Computed values

| Compound | Symmetry | Case | Theory | Remark | Result | lab value |
|---|---|---|---|---|---|---|
| KO2Sc | P63/mmc | - | r2SCAN+D3(BJ)-ATM | - | static ε_r 14.7 | - |
| Al2BiO6Sc | R3 | - | r2SCAN meta-GGA | - | density 6.444 g/cm^3; average distance from each atom to its closest neighbor 1.955 Å; lattice parameter a 5.229 Å; cell length c 13.19 Å; average bond length from Bi to its 6 closest atoms 2.379 Å; average bond length from Sc to its 6 closest atoms 2.169 Å | - |
| Cs2Y2MgCdSe6 | Amm2 | - | r2SCAN meta-GGA | - | ΔH_f -1.74 eV per atom | - |
| ordered In2S0.5Se0.5 | C2/m | - | r2SCAN+SOC | - | density of states within about 0.2 eV of the Fermi energy 0.282 states/eV per atom | - |
| Ru2AgCu3 | Amm2 | - | DFT (PBEsol) | - | lowest zone-centre optic mode frequency (negative when imaginary) 63.98 cm⁻¹ | - |
| Al3PtY2 | R-3m | - | r2SCAN meta-GGA | - | density 6.513 g/cm^3; average distance from each atom to its closest neighbor 2.868 Å; lattice parameter a 5.512 Å; cell length c 13.19 Å; mean bond length between the Y site and its 16 nearest neighbours 3.243 Å | - |
| Ba2CuZn | P4/mmm | - | PET-MAD-S 1.6 (machine-learned potential) | - | lowest zone-centre optic mode frequency (negative when imaginary) 53.47 cm⁻¹ | - |
| Pd5Pt | P4/mmm | - | DFT (PBEsol) | - | density 13.77 g/cm^3; average distance from each atom to its closest neighbor 2.738 Å; lattice parameter a 2.752 Å; cell length c 11.57 Å; mean bond length between the Pt site and its 12 nearest neighbours 2.747 Å | - |
| MgCd2Te3 | Cmc21 | -2.25% uniaxial strain along [001] | r2SCAN meta-GGA | - | lattice parameter a 13.92 Å; cell parameter along the b axis 8.038 Å; cell length c 7.389 Å; density 5.077 g/cm^3; average distance from each atom to its closest neighbor 2.799 Å; minimum first-shell distance around Mg 2.779 Å | - |
| Fe4BiAs | Imma | - | PET-OMat-S (machine-learned potential) | - | K_0 50 GPa | - |
| CdS4Se2Zn5 | P3m1 | under 0.5 GPa pressure | WC | - | atomic volume 20.9 A^3/atom | - |
| MgNZr2 | R3m | - | PET-OMat-S (machine-learned potential) | - | G_VRH 45.18 GPa; Young's modulus (Voigt–Reuss–Hill average) 114.6 GPa; stiffness matrix element C11 167.2 GPa; stiffness matrix element C12 46.43 GPa; stiffness matrix element C13 43.25 GPa; stiffness matrix element C33 143.0 GPa | - |
| Cu2MnPt | I4/mmm | - | SevenNet-0 (machine-learned potential) | - | ΔH_f -0.14 eV per atom | - |
| InLiMgO3 | Imm2 | - | DFT (PBEsol) | - | K_0 133 GPa | - |
| AuZn4Zr | P6/mmm | - | r2SCAN meta-GGA | - | lowest zone-centre optic mode frequency (negative when imaginary) 69.30 cm⁻¹ | - |
| Fe3MgSn2 | P6/mmm | - | MACE-MPA-0 (machine-learned potential) | without LO-TO splitting | highest-frequency Γ mode without LO–TO splitting 266 cm⁻¹ | - |
| AgBTi | Cmcm | under biaxial strain of -1.2% in the (100) plane | MACE-MPA-0 (machine-learned potential) | - | strain energy 2.693 meV atom⁻¹; average of the two in-plane principal stresses (tension taken as positive) -2.767 GPa | - |
| ordered SiSe1.5S0.5 | P21 | - | HSE06+D3 | - | density 3.371 g/cm^3; average distance from each atom to its closest neighbor 2.202 Å; lattice parameter a 6.033 Å; cell parameter along the b axis 8.284 Å; cell length c 6.558 Å; lattice parameter β (conventional cell) 102.3 deg | - |
| NiAuAl2 | P3m1 | - | DFT (PBEsol) | - | lowest zone-centre optic mode frequency (negative when imaginary) 72.27 cm⁻¹; basal-plane resistivity due to electron-phonon scattering at 300 K 12.99 micro-ohm cm; c-axis ρ_e-ph at 300 K 14.26 micro-ohm cm; λ 0.438; mean free path of electrons at 300 K 8.440 nm | - |
| NbO8ScSi2 | I-4 | - | DFT (PBEsol) | doubtful | electron effective mass m* 9.19 m0 | - |
| CdHg2ZnS4 | P3m1 | - | MS-PBEl | - | harmonic mean of the directional hole effective masses 0.213 m0 | - |
| AgNb5 | Cmmm | uniaxially strained by +1.5% along [100] | HSE06 hybrid DFT | - | calculated energy gap 0.00 eV | - |
| Hf4CN3 | P4/mmm | - | MACE-MPA-0 (machine-learned potential) | - | G_VRH 160.4 GPa; Young's modulus (Voigt–Reuss–Hill average) 405.7 GPa; stiffness matrix element C11 502.5 GPa; stiffness matrix element C12 199.0 GPa; stiffness matrix element C13 164.4 GPa; stiffness matrix element C33 526.6 GPa | - |
| Ag3Al4Zn5 | Cm | - | HSE06 hybrid DFT | - | atomic volume 16.2 A^3/atom | - |
| OSn | Pmn21 | [100], [010] shear strain component = +2.25% | r2SCAN+rVV10 | - | calculated direct band gap 2.315 eV | unstrained OSn (P4/nmm): smallest direct gap 2.27 eV |
| Pd2Ta | Immm | uniaxially strained by -2.25% along [001], zero transverse strain | rVV10 | - | density of states within about 0.2 eV of the Fermi energy 0.609 states/eV per atom; Fermi-surface average of v_F 4.983 10⁵ m/s; strain energy 9.028 meV atom⁻¹; uniaxial stress (+ tensile, − compressive) -8.239 GPa | - |
| IrSr2Zn | Cm | - | HISS | - | calculated energy gap 0.00 eV | - |
| MgHgSn2As4 | I-4 | - | r2SCAN meta-GGA | doubtful: the gap is so narrow that the bands may be crossed or inverted | calculated energy gap 0.13 eV | - |
| CuPtScZn | F-43m | - | MACE-MPA-0 (machine-learned potential) | - | lowest zone-centre optic mode frequency (negative when imaginary) 87.25 cm⁻¹ | - |
| ordered In0.25Ga0.5Al0.25P | Amm2 | - | PET-OMat-S (machine-learned potential) | - | atomic volume 22.2 A^3/atom | - |
| Ta2ZrTiN4 | Cmmm | on the lattice of Hf2ZrTiN4 | vdW-DF-C09 | doubtful: the k-mesh, or the interpolation on it, may be too coarse | density of states within about 0.2 eV of the Fermi energy 0.406 states/eV per atom | - |
| full-Heusler Co2GeTi | - | constrained to the TiCo2Si lattice | MS2 | - | calculated energy gap 0.00 eV | - |